crystal, system, theory, remark, "energy of reactive adsorption from the gas phase, negative for exothermic adsorption [eV]"
XeF2 adsorbed on bare Ni(111), "coverage 1.20 per nm², reacted: split into Xe (unbound) and 2 × F (on Ni), 2 Xe-F bonds opened", r²SCAN+rVV10, this method missed its lab check, -5.77
HfI4/α-Al2O3(0001) (clean surface), "coverage 0.73 per nm², reacted: split into HfI3 (on Al and O) and I (on Al), 1 Hf-I bond opened", ωB97M-V//r²SCAN+rVV10, not checked against measurements; other products may be lower, -5.42
CH2 adsorbed on H-terminated Si(100)-(2×1) with one H per dimer atom, "coverage 0.85 per nm², reacted: CH3 (with H from the surface, on Si)", HSE06-D3//r²SCAN+rVV10, not checked against measurements; other products may be lower, -4.98
Hf(NMe2)4 adsorbed on amorphous HfO2 with 6.7 OH per nm², "coverage 0.84 per nm², reacted: HfC8H25N4 (with H from the surface, on Hf and O)", rev-vdW-DF2//r²SCAN+rVV10, "not checked against measurements; one small patch, and a learned potential made the glass; other products may be lower", -2.49
"AlMe2Cl adsorbed on dried amorphous SiO2, with strained, exposed Si and 1.4 free OH per nm²", "coverage 0.69 per nm², reacted: split into AlCH3Cl (on O) and CH3 (on Si), 1 Al-C bond opened", rev-vdW-DF2//r²SCAN+rVV10, "the same calculation in r2SCAN+rVV10 missed its lab check; one small patch, and a learned potential made the glass; counts from the monomer, though the vapour can be largely dimers; the surface is metastable, as it has a lower form; other products may be lower", -3.32
"HNMe2 adsorbed on hydroxylated anatase TiO2(001), with 4.7 terminal OH per nm²", "coverage 0.78 per nm², reacted: C2H8N (with H from the surface, unbound)", ωB97M-V//r²SCAN+rVV10, not checked against measurements; the real surface's reconstruction is left out; other products may be lower, -1.24
"BCl3/β-Ga2O3(010) adsorption system, bare surface", "coverage 0.73 per nm², reacted: split into BCl2 (on Ga and O) and Cl (on Ga), 1 B-Cl bond opened", ωB97M-V//r²SCAN+rVV10, "not checked against measurements; the surface is metastable, as it has a lower form; other products may be lower", -4.25
AlMe2Cl adsorbed on bare GaN(10-10), "coverage 1.01 per nm², reacted: split into AlCH3Cl (on Ga and N) and CH3 (on Ga), 1 Al-C bond opened", RPBE-D3//r²SCAN+rVV10, "not checked against measurements; counts from the monomer, though the vapour can be largely dimers; other products may be lower", -3.23
MeSO3H adsorbed on bare TiN(100), "coverage 0.86 per nm², reacted: split into CH3SO2 (on Ti) and OH (on Ti), 1 S-O bond opened", rev-vdW-DF2, the same calculation in r2SCAN+rVV10 missed its lab check; other products may be lower, -3.79
"SiI4 on H-precovered Ru(0001) at one monolayer, H in fcc hollows", "coverage 0.99 per nm², reacted: split into SiI3 (on Ru) and I (on Ru), 1 I-Si bond opened", vdW-DF2, not checked against measurements; other products may be lower, -0.21
TiBr4 on clean Mo(110), "coverage 0.89 per nm², reacted: split into TiBr2 (on Mo) and 2 × Br (on Mo), 2 Br-Ti bonds opened", vdW-DF2, the same calculation in r2SCAN+rVV10 missed its lab check; other products may be lower, -2.83
EtSH/RuAl(110) (clean surface), "coverage 1.00 per nm², reacted: split into C2H5S (on Ru) and H (on Ru), 1 S-H bond opened", r²SCAN+rVV10, this method missed its lab check; other products may be lower, -3.15
"SiH3(NMe2) adsorbed on bare Si0.5Ge0.5(100), with buckled dimers (p(2×2))", "coverage 0.82 per nm², reacted: split into SiH3 (on Ge) and C2H6N (on Si), 1 Si-N bond opened", RPBE-D3//r²SCAN+rVV10, the same calculation in r2SCAN+rVV10 missed its lab check; one random arrangement of the alloy; other products may be lower, -1.66
"HfCl4/β-Si3N4(10-10) adsorption system, bare surface", "coverage 0.76 per nm², reacted: split into HfCl2 (on N and Si) and 2 × Cl (on Si), 2 Hf-Cl bonds opened", ωB97M-V//r²SCAN+rVV10, not checked against measurements; other products may be lower, -6.55
AlEt3 adsorbed on bare amorphous InGaZnO4, "coverage 0.86 per nm², reacted: split into AlC4H10 (on O) and C2H5 (on Ga), 1 Al-C bond opened", HSE06-D3//r²SCAN+rVV10, "not checked against measurements; one small patch, and a learned potential made the glass; counts from the monomer, though the vapour can be largely dimers; other products may be lower", -4.34
SiMe3(NMe2) adsorbed on bare α-MoO3(010), "coverage 0.77 per nm², reacted: split into SiC4H12N (on O) and CH3O (with O from the surface, unbound), 1 Si-C bond opened", HSE06-D3//r²SCAN+rVV10, not checked against measurements; other products may be lower, -1.22
InEt3 adsorbed on bare wurtzite ZnO(10-10), "coverage 0.75 per nm², reacted: split into InC4H10 (on O) and C2H5 (on Zn), 1 In-C bond opened", r²SCAN+rVV10, not checked against measurements; other products may be lower, -2.53
AlEt3 adsorbed on bare W(110), "coverage 0.88 per nm², reacted: split into AlC2H5 (on W) and 2 × C2H5 (on W), 2 Al-C bonds opened", r²SCAN+rVV10, "this method missed its lab check; counts from the monomer, though the vapour can be largely dimers; other products may be lower", -4.15
Cl2 adsorbed on Cl-terminated Ge(100)-(2×1) with one Cl per dimer atom, "coverage 0.78 per nm², reacted: split into 2 × Cl (on Ge), 1 Cl-Cl bond opened", r²SCAN+rVV10, not checked against measurements; other products may be lower, -1.74
HF on unpassivated hexagonal La2O3(0001), "coverage 0.83 per nm², reacted: split into F (on La) and H (on O), 1 F-H bond opened", RPBE-D3//r²SCAN+rVV10, not checked against measurements, -1.24